Computed values

Q: What does HSE06 on r2SCAN geometries give for a Zn atom (neighbours O at 1.94, 1.99, 2.02 and 2.05 Å; nearest metal Ga at 3.07 Å; 3.26 Å from the defect) at an O vacancy (charge +1; the missing O was bonded to 2 In and 1 Ga; nearest metals In at 2.0 Å, Ga at 2.0 Å, In at 2.7 Å, Ga at 2.9 Å and Zn at 3.3 Å) in amorphous InGaZnO4 of low density (5.53 g/cm³) (remark: a learned potential made the glass; this form is never the stable one in HSE06)?
A: The local s spin magnetization inside the PAW sphere is -0.001 electrons, the p spin population ρp inside the atom's PAW sphere is -0.001 electrons and the atomic d spin population ρd within the PAW radius is 0.001 electrons.

Task: estimate the r2SCAN+rVV10 result for an unsupported (-101) nanosheet comprising 8 cationic layers of m-HfO2 (P21/c) (2 Cl in place of one O, substitution density 1 per 35 Å² on each surface) (remark: not checked against measurements).
Answer: effective coordination number (ECN) in cation layer 1 from the surface, top and bottom averaged 5.8, effective coordination number (ECN) in cation layer 2 from the surface, top and bottom averaged 6.7, effective coordination number (ECN) in cation layer 3 from the surface, top and bottom averaged 6.7 and effective coordination number (ECN) in cation layer 4 from the surface, top and bottom averaged 6.8

Task: estimate the rev-vdW-DF2 result for the reaction Al(CH3)3Cl* → Al(CH3)3* + Cl* on Ru(0001) (remark: this method puts whole depositions too far uphill; a bond is so stretched that an adsorbate may be little more than its pieces).
Answer: ΔE of reaction with adsorbates at infinite separation 0.27 eV

Q: What does PBEsol (partly with r2SCAN force constants) + T-matrix and Boltzmann transport give for In_{Al} in zincblende aluminum monophosphide [F-43m, No. 216] (neutral, defect concentration 1 × 10²⁰ cm⁻³) (remark: the same calculation in r2SCAN missed its lab check)?
A: The lattice thermal conductivity (LTC) at T = 200 K is 56.6 W/(m·K), the lattice thermal conductivity (LTC) at T = 400 K is 30.9 W/(m·K) and the lattice thermal conductivity (LTC) at T = 600 K is 21.3 W/(m·K).

Q: What does RPBE ΔSCF on r2SCAN+rVV10 geometries give for an F atom (bonded to 3 Mo of the surface; one of 2 alike) of reacted F2 (split into 2 × F (on Mo)) on Mo(110)-(2×1)-O (θ = 1/2, 3-fold hollow sites) (coverage = 0.89/nm2) (remark: not checked against measurements; other products may be lower)?
A: The F 1s XPS BE shift (ref. F bonded to F in F2 gas, adsorbate-free surface WF added) is -7.43 eV.

Task: estimate the RPBE + a Boltzmann size-effect model result for L21 Ni2TaAl ((110)-oriented single crystal, current direction [1-10], completely diffuse boundary scattering at the surfaces) (remark: not checked against measurements; its bulk resistivity comes from a calculation that missed its lab check; the lattice has imaginary phonons at 295 K in one or more functionals).
Answer: film resistivity ρ at t = 5 nm, T = 295 K 78.3 μΩ·cm, film resistivity ρ at t = 10 nm, T = 295 K 69.6 μΩ·cm and film resistivity ρ at t = 20 nm, T = 295 K 65.6 μΩ·cm

Task: estimate the r2SCAN-D4//ωB97X-D3(BJ) result for the gas-phase dissociative ionization e⁻ + PHBr2 → PHBr⁺ + Br + 2 e⁻ (remark: not checked against measurements).
Answer: minimum energy thermochemically required for the reaction at 0 K 11.76 eV

Q: What does HSE06 hybrid DFT give for the Al_{Si}-C_{Si} associate in α-quartz silicon(IV) oxide (charge +1, spin 1, about C1 symmetry, nucleus: O with 1 Si at 1.60 Å and 1 Al at 1.68 Å, 5.17 Å from the atom with the most spin)?
A: The p contribution to the site's PAW-sphere spin magnetisation is 0.071 electrons.

Q: What does HSE06 on r2SCAN geometries give for a Zn atom (bonded to 4 O; 3.47 Å from the defect) at interstitial H (charge -1; as a hydroxyl; nearest metals Zn at 2.4 Å, Zn at 2.6 Å, Zn at 2.7 Å, Zn at 2.7 Å and Zn at 2.9 Å) in amorphous In-Zn oxide (In:Zn = 1:1) (remark: such values missed their lab check; a learned potential made the glass; it may ionize in a larger cell; metals trap two of the electrons, and in HSE06 such forms are almost never as stable as charge +1; includes a lasting rearrangement of the glass)?
A: The QCC C_Q for Zn-67 is -32.9 MHz.

Q: What does r2SCAN+rVV10 give for ClF3 adsorbed on a free monolayer of MoS2 (coverage 0.72 per nm², intact) (remark: not checked against measurements)?
A: The adsorption energy E_ads (negative = exothermic) is -0.38 eV.

Task: estimate the r2SCAN+rVV10 result for Si-substituted polar orthorhombic ZrO2 (6.25% of cation sites) with plane-by-plane dopant filling of adjacent cation planes normal to the Pca2_1 c axis (stress-free Zr30Si2O64 supercell, uniform ferroelectric switching through the tetragonal phase).
Answer: average anion displacement during polarization switching, measured against the cations 0.478 angstrom and anion effective charge Z_eff averaged over its displacement -1.97 e

Task: estimate the scalar-relativistic ωB97M-V result for a two-atom system of uncharged Co and Cu in free space (lowest-lying state found, measured from the free-atom dissociation limit) (remark: not checked against measurements).
Answer: interaction energy at a separation of 0.6 Å 632.4 eV, interaction energy at a separation of 0.7 Å 361.2 eV, interaction energy at a separation of 0.8 Å 218.5 eV, interaction energy at a separation of 0.9 Å 132.5 eV, interaction energy at a separation of 1 Å 80.23 eV and interaction energy at a separation of 1.1 Å 48.98 eV